{"compound": "Zr₃RhAu₂Al₃", "space_group": "P6̄2m, no. 189", "method": "r²SCAN", "average Bader volume of Zr [Å³]": 14.5, "average Bader volume of Rh [Å³]": 31.0, "average Bader volume of Au [Å³]": 30.4, "average Bader volume of Al [Å³]": 9.2}